Relaxed structures from a DFT study of interstitial C near the interface of amorphous HfO2 on amorphous InGaZn4O7

They can include metastable forms and reference structures, such as a clean host or a free molecule. Learned potentials proposed many of the starting structures, and made any amorphous part.

A periodic cell (CGa11Hf40In11O157Zn44, charge +4), relaxed in r2SCAN:
264
Lattice="11 0 0 0 11 0 0 0 26.5684" pbc="T T T"
O 4.275 8.649 0.14
O 2.871 6.487 0.605
O 10.952 7.141 0.555
In 1.329 2.545 0.76
O 6.634 8.869 1.013
O 9.687 9.447 0.976
Zn 7.236 7.048 1.07
Zn 0.046 10.788 1.055
O 6.109 5.482 1.342
Zn 3.334 0.261 1.411
Zn 5.917 1.833 1.45
O 1.184 4.481 1.362
Zn 2.781 8.329 1.397
O 5.231 10.996 1.466
In 7.881 10.417 1.595
Zn 4.343 5.977 1.862
O 10.751 1.556 1.996
O 1.849 9.942 2.049
Zn 10.151 7.864 2.174
O 7.712 1.356 2.29
O 2.563 1.795 2.33
O 8.867 4.038 2.592
Zn 5.318 9.223 2.587
Zn 6.899 4.392 2.711
Ga 9.182 2.266 2.768
O 5.506 3.12 2.828
O 8.427 7.081 2.793
O 4.096 7.685 2.924
Zn 1.366 5.061 3.099
O 3.359 5.245 3.418
Zn 0.842 1.821 3.61
O 7.004 9.893 3.616
In 3.663 3.067 3.663
O 0.124 6.476 3.678
Ga 2.351 10.1 3.903
In 9.16 5.514 4.017
O 10.123 9.088 4.013
O 4.113 10.355 3.962
Zn 8.11 8.454 4.184
O 1.615 3.446 4.308
Ga 3.179 6.85 4.378
Zn 5.767 0.216 4.453
O 9.77 1.81 4.546
O 2.065 8.388 4.615
O 7.197 4.857 4.673
O 1.136 0.273 4.838
Zn 9.913 10.87 4.784
Ga 0.308 7.922 4.859
O 4.89 2.017 5.139
Zn 6.248 3.34 5.381
O 4.906 7.664 5.706
Zn 1.08 4.615 5.81
O 10.042 5.002 5.886
O 7.982 7.461 5.916
O 2.471 6.001 5.987
Zn 9.596 3.067 6.116
Zn 6.766 5.938 6.262
O 8.816 10.361 6.349
C 4.36 8.466 6.367
O 6.178 10.859 6.406
Ga 1.224 1.234 6.484
O 0.05 7.867 6.665
Zn 4.658 1.101 6.82
O 7.761 2.573 6.782
O 0.579 2.957 6.837
Zn 7.241 9.084 6.82
O 5.391 4.648 6.862
Ga 7.728 0.727 7.041
O 3.773 9.229 6.988
O 2.822 0.693 7.21
Zn 3.673 5.337 7.438
In 9.463 6.604 7.383
Zn 10.336 9.603 7.513
O 10.99 0.446 7.609
O 7.747 5.501 8.045
Zn 1.511 7.356 8.119
O 6.398 8.346 8.389
O 5.148 2.049 8.479
In 6.543 3.684 8.452
Zn 0.704 3.937 8.628
O 0.017 5.808 8.656
O 3.364 6.938 8.71
O 1.308 9.249 8.741
Ga 2.536 10.599 8.698
O 7.643 0.386 8.829
O 2.647 4.221 8.838
O 9.37 8.454 8.8
Ga 0.129 1.127 9.33
Zn 3.349 2.485 9.297
Zn 4.6 8.359 9.637
Zn 5.7 0.624 9.692
O 10.603 2.801 9.734
In 6.844 6.548 9.651
O 4.114 10.288 9.658
O 1.959 1.038 9.767
In 7.723 9.461 9.941
O 5.387 5.008 9.998
O 10.08 0.066 10.364
O 7.361 3.228 10.426
In 3.339 5.609 10.433
Ga 10.439 6.028 10.436
In 10.93 9.142 10.441
Zn 8.227 1.454 10.51
O 8.592 6.212 10.822
O 0.698 7.272 10.874
O 6.249 8.134 10.897
O 4.12 2.159 11.07
O 6.875 0.098 11.163
Zn 5.614 3.451 11.418
O 3.809 7.414 11.5
In 3.388 0.077 11.63
Zn 8.529 4.368 11.606
O 9.042 9.013 11.577
Zn 10.803 2.712 11.732
O 10.566 4.661 11.67
O 1.584 9.95 11.859
O 2.466 4.752 12.127
Zn 2.107 8.091 12.101
O 9.108 1.728 12.313
Zn 9.48 10.801 12.334
Zn 2.76 2.757 12.427
Zn 8.371 7.475 12.55
Ga 5.221 8.06 12.601
O 4.79 9.862 12.651
O 1.032 1.907 12.939
Zn 6.45 10.876 13.044
Zn 0.6 5.505 13.126
O 5.155 4.068 13.202
O 6.616 7.063 13.35
O 3.705 1.024 13.491
O 8.22 4.183 13.501
O 1.487 7.18 13.654
Zn 1.08 10.947 13.718
O 6.574 1.705 13.843
Zn 3.501 5.03 13.816
O 9.64 6.692 13.818
Ga 8.304 2.37 13.925
Zn 6.523 5.154 13.924
O 10.265 10.025 13.909
Zn 10.797 8.163 14.311
O 7.23 9.612 14.301
O 2.929 3.217 14.428
O 10.936 4.299 14.605
O 4.558 8.125 14.573
Zn 4.105 10.308 14.618
Hf 4.818 2.273 14.73
O 2.23 9.747 14.823
Hf 1.105 2.707 15.017
O 9.375 1.562 15.187
Hf 9.276 5.295 15.298
Hf 2.615 7.735 15.353
Hf 8.814 10.31 15.437
O 3.037 5.769 15.519
Hf 6.567 7.872 15.514
O 1.01 0.854 15.598
O 7.266 5.919 15.579
O 4.78 0.688 16.008
O 5.046 3.802 16.068
O 8.171 3.76 16.148
O 0.678 7.892 16.08
O 8.525 8.327 16.104
O 7.587 0.451 16.577
O 10.316 9.963 16.701
O 1.802 3.317 16.827
Hf 1.373 10.256 16.867
O 5.379 6.579 16.988
O 5.889 9.109 16.98
O 9.791 5.988 17.081
O 2.974 8.777 17.088
Hf 8.745 2.108 17.203
Hf 3.333 4.665 17.217
Hf 6.58 4.727 17.341
Hf 10.209 7.953 17.499
Hf 5.849 0.066 17.666
O 10.224 3.495 18.045
O 1.937 0.683 18.102
Hf 4.484 7.923 18.162
O 10.117 1.01 18.311
O 7.23 2.861 18.293
O 2.968 6.279 18.416
Hf 0.879 2.281 18.517
O 4.885 4.302 18.518
O 0.584 9.197 18.602
O 7.667 5.839 18.714
O 8.833 8.622 18.928
O 4.7 9.888 18.951
O 7.412 0.237 19.051
O 5.098 1.503 19.22
O 2.29 3.823 19.211
Hf 9.55 5.099 19.156
O 0.161 6.65 19.206
Hf 9.272 10.601 19.558
O 5.579 7.382 19.83
Hf 4.172 3.245 20.086
Hf 1.756 5.658 20.119
Hf 7.631 7.622 20.229
Hf 7.152 1.978 20.299
O 8.593 3.605 20.371
O 0.564 1.992 20.509
Hf 1.091 8.859 20.452
Hf 4.357 10.978 20.563
O 2.39 10.362 20.652
O 10.872 4.637 20.771
O 2.62 7.52 20.801
O 8.91 1.097 20.864
O 8.903 6.338 20.945
O 10.786 10.332 21.002
O 3.324 1.704 21.148
O 5.869 3.408 21.131
O 3.514 4.948 21.258
O 8.272 9.472 21.27
O 6.127 0.517 21.49
Hf 9.931 2.723 21.551
Hf 4.66 7.296 21.68
O 4.737 9.379 21.816
Hf 1.578 0.821 21.86
O 10.906 7.88 22.027
O 6.698 7.862 22.138
O 1.336 5.808 22.365
Hf 10.136 5.862 22.465
Hf 6.617 9.919 22.616
O 7.833 2.51 22.715
O 5.662 5.834 22.757
Hf 9.888 9.828 22.837
O 1.632 3.02 22.857
O 10.82 1.066 23.014
Hf 6.476 4.008 23
O 1.38 9.663 22.955
Hf 2.826 4.492 23.138
O 10.242 3.881 23.228
O 3.57 7.432 23.393
Hf 1.528 7.624 23.397
O 8.22 5.42 23.482
O 8.239 10.832 23.523
O 2.566 0.796 23.717
O 4.545 3.412 23.661
O 8.822 8.203 23.766
Hf 7.069 7.033 24.102
O 5.62 0.61 24.397
Hf 0.353 2.5 24.472
O 10.946 6.709 24.506
O 6.027 8.858 24.49
Hf 7.716 1.422 24.632
O 2.449 5.683 24.784
O 10.657 9.735 24.805
Hf 4.008 1.85 24.903
Zn 9.003 4.126 24.936
Hf 1.714 10.397 24.896
O 7.067 3.489 25.011
O 9.462 2.063 25.191
O 5.567 6.135 25.347
O 2.049 8.431 25.264
O 2.235 2.91 25.449
Hf 3.882 7.179 25.43
Hf 9.813 8.087 25.631
O 10.857 4.136 25.729
O 8.159 6.994 25.933
O 3.494 0.048 25.981
Hf 5.545 10.15 26.043
O 0.803 0.801 26.124
O 7.332 0.216 26.27
Zn 5.809 4.368 26.253
Hf 1.024 5.675 26.292
O 4.918 2.639 26.528

A periodic cell (CGa11Hf40In11O157Zn44, charge +4), relaxed in r2SCAN:
264
Lattice="11 0 0 0 11 0 0 0 26.5684" pbc="T T T"
O 4.268 8.674 0.131
O 2.907 6.463 0.629
O 10.966 7.167 0.585
In 1.331 2.465 0.808
O 9.6 9.538 0.824
Zn 7.351 7.077 1.136
O 6.604 8.845 1.096
O 6.214 5.503 1.343
Zn 3.336 0.134 1.422
Zn 5.928 1.859 1.439
O 1.226 4.451 1.367
O 5.281 0.013 1.455
Zn 2.874 8.236 1.516
In 7.848 10.411 1.676
Zn 4.425 5.926 1.823
O 10.725 1.674 1.944
Zn 10.352 8.191 2.157
O 7.722 1.388 2.285
O 2.056 9.781 2.26
O 2.597 1.69 2.351
O 8.887 4.101 2.591
Ga 9.2 2.319 2.742
Zn 5.358 9.2 2.701
O 5.546 3.12 2.82
Zn 6.927 4.402 2.752
O 8.639 7.22 2.778
O 4.186 7.59 2.996
Zn 1.53 5.059 3.092
O 3.537 5.113 3.39
Zn 0.793 1.84 3.567
In 3.709 2.958 3.668
O 0.406 6.531 3.744
O 7.106 9.901 3.673
In 9.269 5.602 3.952
O 10.387 9.105 4.048
Ga 2.498 10.291 3.967
O 4.274 10.405 4.018
Zn 8.296 8.511 4.236
O 1.669 3.413 4.291
Zn 5.92 0.306 4.451
O 9.795 1.837 4.529
Ga 3.563 6.603 4.491
O 7.253 4.935 4.67
Zn 10.033 10.903 4.806
O 1.238 0.37 4.883
Ga 0.505 7.897 4.968
O 2.396 8.602 5.091
O 4.99 2.038 5.152
Zn 6.298 3.413 5.393
Zn 1.072 4.616 5.758
O 10.053 5.072 5.836
O 4.372 7.781 5.801
O 2.519 5.883 5.92
O 7.979 7.53 5.923
C 3.417 8.597 6.039
Zn 9.588 3.129 6.077
Zn 6.782 6.004 6.265
O 8.901 10.381 6.32
O 6.25 10.895 6.404
Ga 1.251 1.347 6.512
O 0.108 7.876 6.722
Zn 7.062 9.111 6.694
Zn 4.717 1.094 6.818
O 7.801 2.587 6.779
O 0.53 3.027 6.834
O 5.411 4.718 6.848
O 3.387 9.347 7.008
Ga 7.821 0.73 7.05
O 2.86 0.971 7.324
In 9.473 6.657 7.388
Zn 3.668 5.371 7.463
Zn 10.364 9.62 7.548
O 0.078 0.462 7.636
O 7.771 5.523 8.045
In 6.579 3.692 8.432
O 6.497 8.343 8.36
O 5.227 2.058 8.457
Zn 1.443 7.348 8.514
Zn 0.736 3.939 8.64
Ga 2.571 10.555 8.57
O 10.989 5.787 8.68
O 7.699 0.375 8.83
O 2.684 4.201 8.826
O 3.369 6.935 8.844
O 9.413 8.448 8.837
O 1.263 9.284 8.819
Zn 3.36 2.417 9.219
Zn 4.688 8.421 9.212
Ga 0.203 1.087 9.385
O 4.148 10.281 9.567
Zn 5.7 0.653 9.719
In 6.84 6.515 9.67
O 2.014 0.923 9.828
O 10.701 2.776 9.767
In 7.714 9.437 9.909
O 5.415 4.957 9.98
O 10.088 0.075 10.405
O 7.4 3.212 10.414
Zn 8.261 1.433 10.487
In 3.393 5.518 10.482
Ga 10.414 6.01 10.458
In 10.928 9.154 10.524
O 0.751 7.243 10.78
O 6.046 8.079 10.803
O 8.571 6.221 10.858
O 4.167 2.099 11.008
O 6.886 0.059 11.153
Zn 5.644 3.385 11.4
In 3.349 0.023 11.552
Zn 8.505 4.348 11.629
O 8.994 9.002 11.583
O 10.513 4.656 11.7
Zn 10.828 2.71 11.754
O 1.593 9.836 11.893
O 2.345 4.591 12.047
O 3.765 6.921 12.076
Zn 2.143 7.994 12.124
O 9.102 1.741 12.312
Zn 9.411 10.804 12.346
Zn 2.791 2.677 12.411
Zn 8.358 7.47 12.583
Ga 5.2 8.006 12.551
O 4.726 9.79 12.59
O 1.032 1.86 12.962
Zn 6.378 10.844 13.016
Zn 0.585 5.464 13.147
O 5.146 4.06 13.152
O 3.717 0.996 13.441
O 6.599 7.085 13.363
O 8.189 4.181 13.529
Zn 3.487 5.134 13.626
O 1.398 7.165 13.684
Zn 1.05 10.941 13.727
O 6.549 1.688 13.803
O 9.61 6.691 13.843
Ga 8.275 2.359 13.909
Zn 6.481 5.156 13.931
O 10.233 10.029 13.904
Zn 10.765 8.17 14.334
O 7.193 9.633 14.308
O 2.954 3.241 14.403
O 10.919 4.279 14.627
Zn 4.085 10.295 14.606
Hf 4.808 2.278 14.703
O 4.553 8.231 14.685
O 2.187 9.761 14.84
Hf 1.143 2.722 15.007
O 9.319 1.547 15.187
Hf 9.255 5.291 15.304
O 3.075 5.785 15.427
Hf 2.596 7.748 15.353
Hf 8.779 10.328 15.433
Hf 6.531 7.887 15.52
O 0.991 0.89 15.636
O 7.242 5.928 15.581
O 4.768 0.698 16.002
O 5.085 3.806 16.039
O 0.664 7.906 16.108
O 8.505 8.34 16.102
O 8.162 3.772 16.175
O 7.564 0.455 16.602
O 10.291 9.979 16.688
O 1.833 3.341 16.828
Hf 1.345 10.269 16.874
O 5.345 6.564 16.997
O 5.899 9.102 17.036
Hf 3.362 4.696 17.131
O 9.767 5.997 17.091
O 2.937 8.781 17.109
Hf 8.738 2.11 17.203
Hf 6.572 4.731 17.339
Hf 10.169 7.971 17.484
Hf 5.826 0.07 17.67
O 1.932 0.682 18.126
O 10.226 3.502 18.054
Hf 4.458 7.934 18.162
O 10.109 1.019 18.318
O 7.228 2.861 18.307
O 2.944 6.264 18.375
Hf 0.888 2.294 18.513
O 4.866 4.293 18.491
O 0.517 9.233 18.618
O 7.654 5.854 18.729
O 8.802 8.633 18.924
O 4.66 9.902 18.963
O 7.395 0.23 19.071
O 5.091 1.508 19.233
O 2.268 3.812 19.244
Hf 9.544 5.103 19.157
O 0.155 6.661 19.218
Hf 9.27 10.607 19.552
O 5.554 7.381 19.827
Hf 4.155 3.253 20.066
Hf 1.762 5.665 20.087
Hf 7.612 7.604 20.2
Hf 7.142 1.981 20.295
O 8.579 3.614 20.388
Hf 1.068 8.853 20.444
O 0.564 2.003 20.516
Hf 4.342 10.986 20.578
O 2.378 10.346 20.705
O 10.861 4.639 20.783
O 2.625 7.532 20.754
O 8.902 1.104 20.867
O 8.906 6.35 20.93
O 10.782 10.346 21.012
O 3.305 1.714 21.142
O 5.859 3.424 21.126
O 3.519 4.975 21.248
O 8.282 9.467 21.278
O 6.114 0.521 21.51
Hf 9.934 2.721 21.55
Hf 4.637 7.31 21.672
O 4.738 9.378 21.823
Hf 1.572 0.83 21.871
O 10.892 7.888 22.027
O 6.697 7.845 22.123
O 1.333 5.827 22.363
Hf 10.135 5.864 22.439
Hf 6.639 9.897 22.587
O 7.803 2.51 22.73
O 5.619 5.851 22.777
Hf 9.874 9.838 22.828
O 1.656 3.064 22.906
O 10.819 1.122 23.017
Hf 6.458 4.043 22.974
O 1.297 9.678 23.017
Hf 2.849 4.548 23.138
O 10.195 3.874 23.249
O 8.201 5.462 23.442
O 3.54 7.431 23.392
Hf 1.499 7.629 23.423
O 8.226 10.864 23.499
O 2.607 0.785 23.709
O 4.558 3.431 23.677
O 8.805 8.243 23.794
Hf 7.051 7.054 24.109
O 5.635 0.666 24.495
Hf 0.373 2.553 24.486
O 10.922 6.727 24.512
O 6.045 8.89 24.483
Hf 7.638 1.459 24.574
O 2.414 5.704 24.802
Hf 3.985 1.899 24.945
Zn 8.988 4.245 24.941
O 10.579 9.833 24.863
Hf 1.729 10.427 24.922
O 7.129 3.536 25.009
O 9.446 1.886 25.299
O 2.02 8.445 25.275
O 5.551 6.166 25.353
Hf 3.854 7.2 25.442
O 2.238 2.957 25.496
O 10.788 4.156 25.735
Hf 9.791 8.083 25.662
O 8.165 6.958 25.934
O 3.477 0.078 26.007
O 0.769 0.913 25.968
Hf 5.577 10.149 26.08
O 7.452 0.144 26.248
Zn 9.926 0.227 26.304
Zn 5.871 4.413 26.261
Hf 1.013 5.662 26.34
O 4.96 2.697 26.521

A periodic cell (CGa11Hf40In11O157Zn44, charge +4), relaxed in r2SCAN:
264
Lattice="11 0 0 0 11 0 0 0 26.5684" pbc="T T T"
O 4.263 8.681 0.151
O 10.934 7.194 0.573
O 2.86 6.503 0.659
In 1.213 2.533 0.807
O 9.546 9.573 0.785
O 6.674 8.909 0.9
Zn 7.269 7.056 1.049
O 6.085 5.55 1.346
Zn 3.261 0.288 1.423
Zn 5.871 1.763 1.379
O 1.213 4.497 1.403
Zn 2.837 8.308 1.504
In 7.856 10.428 1.698
O 5.143 10.938 1.72
O 10.618 1.657 1.966
Zn 4.325 5.968 1.955
Zn 10.157 8.057 2.119
O 2.511 1.82 2.346
O 2.178 9.914 2.299
Zn 5.42 9.073 2.514
O 5.36 3.185 2.578
O 8.732 4 2.586
Zn 6.793 4.394 2.731
O 8.465 7.117 2.709
O 7.585 1.252 2.755
Ga 9.131 2.263 2.878
O 4.163 7.719 2.955
Zn 1.434 5.083 3.158
Zn 0.807 1.816 3.57
O 3.397 5.322 3.591
O 0.08 6.398 3.637
O 6.966 9.743 3.595
In 3.663 3.084 3.662
O 10.151 9.075 3.934
In 9.124 5.503 3.961
Ga 2.304 10 4.101
Zn 8.154 8.383 4.186
Zn 6.319 0.495 4.257
O 1.649 3.434 4.355
O 9.837 1.818 4.599
O 7.135 4.912 4.646
Ga 3.366 6.931 4.582
O 1.997 8.265 4.626
Ga 0.242 7.81 4.81
Zn 10.025 10.856 4.797
O 1.167 0.288 4.878
O 5.045 1.977 4.968
O 3.983 9.994 5.039
Zn 6.295 3.373 5.463
O 4.66 7.92 5.659
Zn 1.071 4.647 5.848
O 10.018 5.026 5.847
O 7.987 7.456 5.897
C 4.143 9.074 5.964
Zn 9.63 3.108 6.154
O 2.422 6.059 6.181
O 6.351 10.945 6.243
Zn 6.705 6.007 6.261
O 8.918 10.35 6.323
Ga 1.244 1.308 6.509
O 0.03 7.831 6.611
Zn 4.746 1.052 6.675
Zn 7.208 9.127 6.676
O 7.811 2.59 6.78
O 5.394 4.628 6.837
O 0.56 2.999 6.861
Ga 7.86 0.735 7.05
O 2.89 0.91 7.215
O 3.813 9.291 7.16
In 9.465 6.59 7.415
Zn 3.71 5.284 7.514
Zn 10.414 9.575 7.508
O 0.063 0.432 7.619
Zn 1.798 7.44 7.737
O 7.698 5.511 8.029
O 6.597 8.388 8.336
O 5.23 1.998 8.381
In 6.563 3.66 8.459
Ga 2.682 10.528 8.513
O 1.405 9.19 8.624
Zn 0.721 3.896 8.688
O 10.879 5.658 8.69
O 7.743 0.378 8.822
O 2.675 4.155 8.847
O 3.457 6.902 8.796
O 9.475 8.415 8.807
Zn 4.741 8.419 9.102
Zn 3.394 2.388 9.206
Ga 0.241 1.022 9.378
O 4.203 10.271 9.598
Zn 5.732 0.617 9.677
In 6.825 6.484 9.681
O 2.063 0.879 9.752
O 10.694 2.687 9.785
In 7.782 9.416 9.899
O 5.38 4.93 9.979
O 7.387 3.194 10.427
Ga 10.417 5.964 10.449
In 0.036 9.022 10.378
O 10.18 10.937 10.368
Zn 8.26 1.424 10.499
In 3.327 5.555 10.461
O 6.044 8.063 10.76
O 8.557 6.186 10.859
O 0.713 7.16 10.95
O 4.18 2.081 10.998
O 6.908 0.028 11.13
Zn 5.619 3.397 11.404
In 3.389 10.998 11.541
Zn 8.503 4.333 11.636
O 9.033 8.939 11.551
O 10.502 4.609 11.71
Zn 10.842 2.679 11.758
O 1.636 9.811 11.845
O 2.347 4.581 12.047
O 3.77 6.893 12.106
Zn 2.146 7.984 12.172
O 9.133 1.67 12.29
Zn 9.509 10.72 12.276
Zn 2.811 2.67 12.406
Ga 5.223 7.986 12.487
Zn 8.379 7.443 12.569
O 4.748 9.76 12.607
O 1.056 1.844 12.967
Zn 6.402 10.825 12.993
Zn 0.581 5.475 13.121
O 5.162 4.056 13.17
O 3.745 0.987 13.435
O 6.599 7.09 13.356
O 8.205 4.156 13.541
Zn 3.498 5.153 13.613
O 1.413 7.153 13.74
Zn 1.075 10.934 13.719
O 6.565 1.668 13.788
Ga 8.294 2.326 13.868
Zn 6.503 5.154 13.936
O 9.611 6.688 13.864
O 10.254 10.025 13.907
Zn 10.776 8.168 14.337
O 7.193 9.63 14.316
O 2.975 3.239 14.405
O 10.937 4.286 14.64
Zn 4.103 10.288 14.608
Hf 4.828 2.277 14.696
O 4.548 8.243 14.753
O 2.196 9.765 14.85
Hf 1.162 2.729 15.002
O 9.322 1.56 15.186
Hf 9.276 5.291 15.322
O 3.095 5.789 15.434
Hf 2.603 7.754 15.385
Hf 8.781 10.353 15.412
Hf 6.529 7.901 15.511
O 0.999 0.901 15.64
O 7.253 5.944 15.581
O 4.778 0.704 16.008
O 5.099 3.802 16.052
O 0.661 7.956 16.142
O 8.503 8.368 16.119
O 8.172 3.8 16.208
O 7.564 0.474 16.599
O 10.275 10.023 16.687
O 1.839 3.351 16.835
Hf 1.334 10.285 16.877
O 5.353 6.563 17.017
Hf 3.378 4.696 17.124
O 9.782 6.028 17.11
O 5.911 9.108 17.05
Hf 8.736 2.122 17.201
O 2.925 8.796 17.153
Hf 6.575 4.753 17.346
Hf 10.134 8.019 17.476
Hf 5.834 0.078 17.669
O 1.92 0.697 18.138
O 10.225 3.531 18.083
Hf 4.47 7.952 18.165
O 10.105 1.051 18.333
O 7.233 2.872 18.319
O 2.948 6.264 18.381
Hf 0.889 2.316 18.519
O 4.87 4.301 18.506
O 0.448 9.296 18.64
O 7.655 5.878 18.746
O 8.785 8.668 18.956
O 4.677 9.911 18.977
O 7.41 0.249 19.073
O 5.09 1.522 19.238
Hf 9.54 5.136 19.169
O 2.265 3.817 19.261
O 0.174 6.714 19.274
Hf 9.287 10.635 19.565
O 5.554 7.412 19.849
Hf 4.152 3.263 20.074
Hf 1.782 5.683 20.081
Hf 7.604 7.651 20.232
Hf 7.139 1.999 20.28
O 8.564 3.643 20.42
Hf 1.039 8.84 20.438
O 0.551 2.017 20.53
Hf 4.329 -0.001 20.577
O 2.365 10.34 20.686
O 10.85 4.657 20.8
O 2.629 7.551 20.765
O 8.896 1.129 20.892
O 8.9 6.389 20.942
O 10.793 10.367 21.039
O 3.287 1.716 21.143
O 5.859 3.429 21.14
O 3.516 4.982 21.26
O 8.287 9.531 21.335
O 6.108 0.549 21.502
Hf 9.929 2.746 21.562
Hf 4.63 7.368 21.686
Hf 1.555 0.814 21.854
O 4.705 9.427 21.876
O 10.879 7.911 22.052
O 6.678 7.931 22.153
O 1.33 5.849 22.374
Hf 10.139 5.883 22.431
O 5.653 5.891 22.748
Hf 6.606 9.986 22.651
O 7.801 2.528 22.798
Hf 9.846 9.888 22.842
O 1.654 3.082 22.919
O 10.812 1.122 23.037
Hf 6.466 4.073 22.97
O 1.324 9.684 23.024
Hf 2.838 4.574 23.144
O 10.195 3.888 23.28
O 8.209 5.495 23.43
O 3.536 7.406 23.414
Hf 1.494 7.648 23.432
O 8.209 10.882 23.627
O 2.596 0.786 23.703
O 4.565 3.47 23.675
O 8.787 8.275 23.808
Hf 7.032 7.074 24.089
O 5.642 0.632 24.429
Hf 0.37 2.563 24.483
O 10.918 6.734 24.52
O 6.031 8.924 24.534
Hf 7.618 1.535 24.641
O 2.404 5.702 24.834
Hf 3.968 1.91 24.891
O 10.605 9.834 24.87
Hf 1.736 10.429 24.922
O 7.148 3.608 25.046
Zn 8.989 4.351 24.971
O 5.541 6.178 25.335
O 2.031 8.457 25.288
O 9.451 1.836 25.355
O 2.229 2.955 25.498
Hf 3.841 7.193 25.471
Hf 9.767 8.089 25.634
O 10.784 4.145 25.779
O 8.177 6.897 25.905
O 3.513 0.096 26.018
O 0.81 0.915 26.003
Hf 5.529 10.171 26.088
Zn 5.819 4.417 26.284
Zn 10.005 0.236 26.352
O 4.976 2.652 26.442
Hf 1.003 5.69 26.361
O 7.181 0.492 26.518
